r2SCAN meta-GGA run on AlTi [P4/mmm, No. 123], L10 structure, in tension along [001], other stresses relaxed (remark: past the first instability in r2SCAN) finished: ε_trans (⊥ load, ⊥ [100]) at ε_axial = +35% = -5.4 %, ε_trans (⊥ load, ⊥ [100]) at ε_axial = +37.5% = -5.5 %, ε_trans (⊥ load, ⊥ [100]) at ε_axial = +40% = -5.6 %, ε_trans (⊥ load, ⊥ [100]) at ε_axial = +42.5% = -5.7 %, ε_trans (⊥ load, ⊥ [100]) at ε_axial = +45% = -5.8 %
r2SCAN meta-GGA run on Si3N4 [P63/m, No. 176], β-Si3N4-type lattice, compressed along [0001], other strains unconstrained (remark: past the peak, where the crystal may have given way; past the first instability in r2SCAN) finished: ε_trans along [2-1-10] at ε_axial = −26% = 5.8 %
r2SCAN meta-GGA run on Mo [Im-3m], under a constant hydrostatic pressure of 4 GPa, in tension along [100], other stresses relaxed, stress and strain counted from the hydrostatic state finished: ε_trans (⊥ load, ⊥ [010]) at ε_axial = +1% = -0.3 %, ε_trans (⊥ load, ⊥ [010]) at ε_axial = +2.5% = -0.6 %, ε_trans (⊥ load, ⊥ [010]) at ε_axial = +5% = -1.2 %, ε_trans (⊥ load, ⊥ [010]) at ε_axial = +7.5% = -1.8 %, ε_trans (⊥ load, ⊥ [010]) at ε_axial = +10% = -2.5 %, ε_trans (⊥ load, ⊥ [010]) at ε_axial = +12.5% = -3.3 %
r2SCAN meta-GGA run on CoSi2 [Fm-3m, No. 225], CaF2 prototype, tensile axis ∥ [111], constant hydrostatic P = 4 GPa, other σ_ij relaxed, σ = ε = 0 under pressure alone (remark: the structure may change to another form before the highest stress; past the first instability in r2SCAN) finished: ε_trans (⊥ load, ⊥ [1-10]) at ε_axial = +25% = -5.7 %, ε_trans (⊥ load, ⊥ [1-10]) at ε_axial = +27.5% = -6.1 %, ε_trans (⊥ load, ⊥ [1-10]) at ε_axial = +30% = -6.5 %, ε_trans (⊥ load, ⊥ [1-10]) at ε_axial = +32.5% = -7.0 %, ε_trans (⊥ load, ⊥ [1-10]) at ε_axial = +35% = -7.6 %, ε_trans (⊥ load, ⊥ [1-10]) at ε_axial = +37.5% = -8.5 %
r2SCAN meta-GGA run on AlN [P63mc, No. 186], wurtzite, uniaxial tension along [2-1-13], all other stress components relaxed finished: ε_trans (⊥ load, ⊥ [01-10]) at ε_axial = +1% = -0.3 %, ε_trans (⊥ load, ⊥ [01-10]) at ε_axial = +2.5% = -0.7 %, ε_trans (⊥ load, ⊥ [01-10]) at ε_axial = +5% = -1.5 %, ε_trans (⊥ load, ⊥ [01-10]) at ε_axial = +7.5% = -2.3 %, ε_trans (⊥ load, ⊥ [01-10]) at ε_axial = +10% = -3.2 %, ε_trans (⊥ load, ⊥ [01-10]) at ε_axial = +12.5% = -4.2 %
r2SCAN meta-GGA run on Ta [Im-3m, No. 229], under uniaxial tension along [110], all other stress components relaxed (remark: past the first instability in r2SCAN) finished: ε_trans (⊥ load, ⊥ [001]) at ε_axial = +25% = -3.3 %, ε_trans (⊥ load, ⊥ [001]) at ε_axial = +27.5% = -3.6 %, ε_trans (⊥ load, ⊥ [001]) at ε_axial = +30% = -4.0 %, ε_trans (⊥ load, ⊥ [001]) at ε_axial = +32.5% = -4.0 %, ε_trans (⊥ load, ⊥ [001]) at ε_axial = +35% = -4.2 %, ε_trans (⊥ load, ⊥ [001]) at ε_axial = +37.5% = -4.3 %
r2SCAN meta-GGA run on TiSi2 [Fddd], C54 structure, axes b < a < c, in tension along [100], other stresses relaxed finished: ε_trans (⊥ load, ⊥ [010]) at ε_axial = +1% = 0.0 %, ε_trans (⊥ load, ⊥ [010]) at ε_axial = +2.5% = -0.1 %, ε_trans (⊥ load, ⊥ [010]) at ε_axial = +5% = -0.1 %, ε_trans (⊥ load, ⊥ [010]) at ε_axial = +7.5% = -0.2 %, ε_trans (⊥ load, ⊥ [010]) at ε_axial = +8.8% = -0.2 %, ε_trans (⊥ load, ⊥ [010]) at ε_axial = +10% = -0.2 %
r2SCAN meta-GGA run on ZrN [Fm-3m, No. 225], under uniaxial tension along [100], all other stress components relaxed finished: ε_trans along [010] at ε_axial = +1% = -0.2 %, ε_trans along [010] at ε_axial = +2.5% = -0.4 %, ε_trans along [010] at ε_axial = +5% = -0.8 %, ε_trans along [010] at ε_axial = +7.5% = -1.1 %
r2SCAN meta-GGA run on Ge [Fd-3m, No. 227], uniaxial tension along [100] superimposed on a constant hydrostatic tensile stress of 2 GPa, other stress components relaxed, stress and strain relative to the hydrostatic state finished: ε_trans (⊥ load, ⊥ [010]) at ε_axial = +30% = -4.0 %, ε_trans (⊥ load, ⊥ [010]) at ε_axial = +32.5% = -5.0 %
r2SCAN meta-GGA run on Al2Au [Fm-3m, No. 225], CaF2 prototype, tensile axis ∥ [110], all other σ_ij = 0 finished: ε_trans along [001] at ε_axial = +1% = -0.6 %, ε_trans along [001] at ε_axial = +2.5% = -1.3 %, ε_trans along [001] at ε_axial = +5% = -2.3 %, ε_trans along [001] at ε_axial = +7.5% = -3.1 %, ε_trans along [001] at ε_axial = +10% = -3.9 %, ε_trans along [001] at ε_axial = +12.5% = -4.5 %
r2SCAN meta-GGA run on AlNi [Pm-3m, No. 221], under uniaxial tension along [211], all other stress components relaxed finished: ε_trans (⊥ load, ⊥ [01-1]) at ε_axial = +21.9% = -1.0 %, ε_trans (⊥ load, ⊥ [01-1]) at ε_axial = +22.5% = -0.9 %, ε_trans (⊥ load, ⊥ [01-1]) at ε_axial = +23.8% = -0.7 %, ε_trans (⊥ load, ⊥ [01-1]) at ε_axial = +25% = -0.3 %
r2SCAN meta-GGA run on Al [Fm-3m, No. 225], [111] tensile test at a constant confining pressure of 8 GPa, other stresses relaxed, stress and strain measured from the hydrostatically compressed state finished: ε_trans (⊥ load, ⊥ [1-10]) at ε_axial = +15% = -2.6 %, ε_trans (⊥ load, ⊥ [1-10]) at ε_axial = +17.5% = -2.8 %
r2SCAN meta-GGA run on GaAs [F-43m], in tension along [100], other stresses relaxed finished: ε_trans along [010] at ε_axial = +30% = -5.0 %, ε_trans along [010] at ε_axial = +32.5% = -5.5 %, ε_trans along [010] at ε_axial = +35% = -6.2 %
r2SCAN meta-GGA run on SiC [P63mc, No. 186], 4H, uniaxial compressive stress along [2-1-10] finished: ε_trans along [0001] at ε_axial = −0.8% = 0.1 %, ε_trans along [0001] at ε_axial = −2% = 0.1 %, ε_trans along [0001] at ε_axial = −4% = 0.3 %, ε_trans along [0001] at ε_axial = −6% = 0.4 %, ε_trans along [0001] at ε_axial = −8% = 0.5 %, ε_trans along [0001] at ε_axial = −10% = 0.6 %
r2SCAN meta-GGA run on WSi2 [I4/mmm, No. 139], C11b-type, [110] tensile loading, transverse and shear stresses relaxed (remark: past the first instability in r2SCAN) finished: ε_trans along [001] at ε_axial = +12.5% = -1.1 %, ε_trans along [001] at ε_axial = +15% = -1.2 %, ε_trans along [001] at ε_axial = +17.5% = -1.2 %, ε_trans along [001] at ε_axial = +20% = -1.3 %, ε_trans along [001] at ε_axial = +22.5% = -1.3 %, ε_trans along [001] at ε_axial = +25% = -1.3 %
r2SCAN meta-GGA run on Ga2O3 [C2/m, No. 12], prototype: β-Ga2O3, cell: b < c < a, beta = 104°, compression ∥ [010], other σ_ij = 0 (remark: past the first instability in r2SCAN) finished: transverse strain perpendicular to the loading direction and to [100] at 12% compressive strain = 0.7 %, transverse strain perpendicular to the loading direction and to [100] at 14% compressive strain = 1.1 %, transverse strain perpendicular to the loading direction and to [100] at 16% compressive strain = 1.2 %, transverse strain perpendicular to the loading direction and to [100] at 18% compressive strain = 1.5 %, transverse strain perpendicular to the loading direction and to [100] at 20% compressive strain = 1.8 %, transverse strain perpendicular to the loading direction and to [100] at 22% compressive strain = 2.1 %
r2SCAN meta-GGA run on C [Fd-3m, No. 227], [100] tensile test at a constant confining pressure of 4 GPa, other stresses relaxed, stress and strain measured from the hydrostatically compressed state (remark: past the first instability in r2SCAN) finished: ε_trans (⊥ load, ⊥ [010]) at ε_axial = +32.5% = 1.6 %, ε_trans (⊥ load, ⊥ [010]) at ε_axial = +35% = 2.1 %, ε_trans (⊥ load, ⊥ [010]) at ε_axial = +37.5% = 2.5 %, ε_trans (⊥ load, ⊥ [010]) at ε_axial = +40% = 3.1 %, ε_trans (⊥ load, ⊥ [010]) at ε_axial = +42.5% = 3.4 %
r2SCAN meta-GGA run on InP [F-43m, No. 216], [100] tensile test at a constant confining pressure of 8 GPa, other stresses relaxed, stress and strain measured from the hydrostatically compressed state (remark: past the first instability in r2SCAN) finished: ε_trans along [010] at ε_axial = +20% = -6.6 %, ε_trans along [010] at ε_axial = +22.5% = -7.1 %, ε_trans along [010] at ε_axial = +25% = -7.7 %, ε_trans along [010] at ε_axial = +27.5% = -8.3 %, ε_trans along [010] at ε_axial = +30% = -9.1 %, ε_trans along [010] at ε_axial = +32.5% = -10.1 %
r2SCAN meta-GGA run on Cu [Fm-3m, No. 225], under uniaxial tension along [221], all other stress components relaxed finished: ε_trans along [1-10] at ε_axial = +1% = 0.0 %, ε_trans along [1-10] at ε_axial = +2.5% = 0.2 %, ε_trans along [1-10] at ε_axial = +5% = 0.5 %, ε_trans along [1-10] at ε_axial = +6.2% = 0.9 %, ε_trans along [1-10] at ε_axial = +7.5% = 1.4 %, ε_trans along [1-10] at ε_axial = +10% = 3.6 %
r2SCAN meta-GGA run on Ir [Fm-3m], in tension along [211], other stresses relaxed finished: ε_trans along [01-1] at ε_axial = +1% = -0.3 %, ε_trans along [01-1] at ε_axial = +2.5% = -0.6 %, ε_trans along [01-1] at ε_axial = +5% = -1.0 %
r2SCAN meta-GGA run on RuAl [Pm-3m], in compression along [100], other stresses relaxed finished: ε_trans along [010] at ε_axial = −0.8% = 0.3 %, ε_trans along [010] at ε_axial = −2% = 0.6 %, ε_trans along [010] at ε_axial = −4% = 1.3 %, ε_trans along [010] at ε_axial = −6% = 2.0 %, ε_trans along [010] at ε_axial = −8% = 2.7 %, ε_trans along [010] at ε_axial = −10% = 3.4 %
r2SCAN meta-GGA run on TaN [P-6m2, No. 187], WC-type crystal, [0001] tensile test, cell otherwise free to relax finished: ε_trans along [2-1-10] at ε_axial = +1% = -0.2 %, ε_trans along [2-1-10] at ε_axial = +2.5% = -0.4 %, ε_trans along [2-1-10] at ε_axial = +5% = -0.7 %, ε_trans along [2-1-10] at ε_axial = +7.5% = -1.0 %, ε_trans along [2-1-10] at ε_axial = +10% = -1.3 %, ε_trans along [2-1-10] at ε_axial = +12.5% = -1.5 %
r2SCAN meta-GGA run on TiBaO3 [P4mm, No. 99], tetragonal perovskite structure, in tension along [100], other stresses relaxed (remark: in r2SCAN the structure is unstable, or nearly so, even before it's strained) finished: ε_trans (⊥ load, ⊥ [010]) at ε_axial = +15% = -4.2 %, ε_trans (⊥ load, ⊥ [010]) at ε_axial = +17.5% = -4.5 %, ε_trans (⊥ load, ⊥ [010]) at ε_axial = +20% = -4.8 %, ε_trans (⊥ load, ⊥ [010]) at ε_axial = +22.5% = -5.1 %, ε_trans (⊥ load, ⊥ [010]) at ε_axial = +25% = -5.3 %, ε_trans (⊥ load, ⊥ [010]) at ε_axial = +27.5% = -5.6 %
r2SCAN meta-GGA run on Nb [Im-3m, No. 229], under uniaxial tension along [110], all other stress components relaxed (remark: the structure may change to another form before the highest stress; past the first instability in r2SCAN) finished: ε_trans (⊥ load, ⊥ [001]) at ε_axial = +15% = -6.5 %, ε_trans (⊥ load, ⊥ [001]) at ε_axial = +17.5% = -6.8 %, ε_trans (⊥ load, ⊥ [001]) at ε_axial = +20% = -6.8 %, ε_trans (⊥ load, ⊥ [001]) at ε_axial = +22.5% = -6.8 %, ε_trans (⊥ load, ⊥ [001]) at ε_axial = +25% = -6.8 %, ε_trans (⊥ load, ⊥ [001]) at ε_axial = +27.5% = -6.8 %
r2SCAN meta-GGA run on TaLiO3 [R3c, No. 161], LiNbO3-type crystal, [0001] tensile test, cell otherwise free to relax (remark: past the first instability in r2SCAN) finished: ε_trans along [2-1-10] at ε_axial = +15% = -2.9 %, ε_trans along [2-1-10] at ε_axial = +17.5% = -3.2 %, ε_trans along [2-1-10] at ε_axial = +20% = -3.2 %, ε_trans along [2-1-10] at ε_axial = +22.5% = -3.1 %, ε_trans along [2-1-10] at ε_axial = +25% = -3.0 %, ε_trans along [2-1-10] at ε_axial = +27.5% = -2.8 %
r2SCAN meta-GGA run on Si [Fd-3m, No. 227], ordered Sn-for-Si substitution (1 per 8 Si sites), Si7Sn (P-43m), uncharged cell, stretched in the [111] direction with all other strains free to relax finished: ε_trans along [1-10] at ε_axial = +15% = -1.7 %, ε_trans along [1-10] at ε_axial = +17.5% = -1.8 %, ε_trans along [1-10] at ε_axial = +20% = -1.9 %, ε_trans along [1-10] at ε_axial = +22.5% = -2.1 %
r2SCAN meta-GGA run on GaP [F-43m, No. 216], under uniaxial tension along [111], all other stress components relaxed finished: ε_trans along [1-10] at ε_axial = +1% = -0.2 %, ε_trans along [1-10] at ε_axial = +2.5% = -0.4 %, ε_trans along [1-10] at ε_axial = +5% = -0.7 %, ε_trans along [1-10] at ε_axial = +7.5% = -1.0 %, ε_trans along [1-10] at ε_axial = +10% = -1.2 %, ε_trans along [1-10] at ε_axial = +12.5% = -1.3 %
r2SCAN meta-GGA run on HfN [Fm-3m, No. 225], under uniaxial tension along [100], all other stress components relaxed (remark: past the first instability in r2SCAN) finished: ε_trans along [010] at ε_axial = +8.8% = -1.2 %, ε_trans along [010] at ε_axial = +10% = -1.4 %, ε_trans along [010] at ε_axial = +11% = -1.6 %, ε_trans along [010] at ε_axial = +12.5% = -1.8 %, ε_trans along [010] at ε_axial = +15% = -2.1 %
r2SCAN meta-GGA run on Ru [P63/mmc], in tension along [0001], other stresses relaxed finished: ε_trans along [2-1-10] at ε_axial = +1% = -0.2 %, ε_trans along [2-1-10] at ε_axial = +2.5% = -0.5 %, ε_trans along [2-1-10] at ε_axial = +5% = -1.0 %
r2SCAN meta-GGA run on GeTe [R3m, No. 160], polar rhombohedral structure, in tension along [10-10], other stresses relaxed (remark: past the peak, where the crystal may have given way) finished: ε_trans along [-12-10] at ε_axial = +2.5% = -0.9 %
r2SCAN meta-GGA run on TiN [Fm-3m], in tension along [100], other stresses relaxed finished: ε_trans along [010] at ε_axial = +1% = -0.2 %, ε_trans along [010] at ε_axial = +2.5% = -0.4 %, ε_trans along [010] at ε_axial = +5% = -0.8 %, ε_trans along [010] at ε_axial = +7.5% = -1.1 %
r2SCAN meta-GGA run on GaN [P63mc, No. 186], ordered Sc-for-Ga substitution (1 per 6 Ga sites), B4 parent lattice, cell formula Ga5ScN6, cell symmetry P31m, total charge 0, tensile axis [0001], uniaxial stress conditions finished: ε_trans (⊥ load, ⊥ [2-1-10]) at ε_axial = +1% = -0.2 %, ε_trans (⊥ load, ⊥ [2-1-10]) at ε_axial = +2.5% = -0.6 %, ε_trans (⊥ load, ⊥ [2-1-10]) at ε_axial = +5% = -1.1 %, ε_trans (⊥ load, ⊥ [2-1-10]) at ε_axial = +7.5% = -1.5 %, ε_trans (⊥ load, ⊥ [2-1-10]) at ε_axial = +10% = -1.8 %, ε_trans (⊥ load, ⊥ [2-1-10]) at ε_axial = +12.5% = -2.0 %